First-principles data

According to r2SCAN with spin–orbit coupling, CsAgMnSe2 [I-4m2] has a magneto-crystalline anisotropy energy density K_MCA of 0.028 MJ/m³ and a magnetic anisotropy ΔE of 0.024 meV per magnetic atom. At the r²SCAN level, La2Ni4IrGe3 [P-4m2] shows an absolute value of eQV_zz/h at the iridium nucleus of 36.9 MHz and a highest nuclear quadrupole resonance frequency of iridium of 18.5 MHz. According to r2SCAN with HSE06 band edges, a Cr interstitial (Cr_{i}) in bixbyite In2O3 (remark: further charges may be stable) has a spectral width of the emission at T = 300 K (e⁻ capture, initial q = +4) of 0.65 eV. According to r2SCAN with HSE06 band edges, a F dopant on an O site (FO) in Zn2OS [I-42d] (under the most favorable growth conditions for the defect) has a defect formation energy at mid-gap of -0.20 eV. At the r²SCAN level, Tb2Tl [Pmmn] shows a convex hull distance ΔE_hull of 15 meV per atom. According to HSE06, a F interstitial (F_{i}) in zinc-blende GeSi has an E(1+/1-) - E_VBM of 0.38 eV and an E_CBM - E(1+/1-) of 0.72 eV. According to HSE06 with spin–orbit coupling, Cu2CdSnTe2S2 [Fmm2] has a S_c (undoped, 300 K) of -680 μV/K, a S_c (undoped, 600 K) of -367 μV/K and a S_c (undoped, 900 K) of -268 μV/K. At the r²SCAN level, Sr4IrGa3 [Pmm2] shows a main component V_zz of the EFG tensor at Ir of 16.9 ×10²¹ V/m², an EFG asymmetry parameter η at the Ir site of 0.87, an absolute value of eQV_zz/h at the iridium nucleus of 334 MHz and a highest nuclear quadrupole resonance frequency of iridium of 187 MHz. At the r2SCAN+rVV10 level, MnAuTe2 [P21/m] shows an absolute value of eQV_zz/h at the gold nucleus of 450 MHz and a highest nuclear quadrupole resonance frequency of gold of 226 MHz. At the r²SCAN level, iridium-193 Mössbauer spectra of NiIrO4 [Cmmm] shows an Ir quadrupole splitting of 4.93 mm/s, a main component V_zz of the EFG tensor at Ir of 28.8 ×10²¹ V/m² and an EFG asymmetry parameter η at the Ir site of 0.84. At the r²SCAN level, K2AgMnBr6 [P21/c] shows a magnetic Curie temperature of 312 K, a mean-field ordering temperature of 374 K, a Curie–Weiss temperature of 374 K, a stiffness constant D in the magnon dispersion E = Dq² of 553 meV Å² and a micromagnetic exchange stiffness of 3.1 pJ/m. At the r2SCAN with spin–orbit coupling level, BiIn2CrO6 [R3] shows a magneto-crystalline anisotropy energy density K_MCA of 0.0022 MJ/m³ and a magnetic anisotropy ΔE of 0.0018 meV per magnetic atom.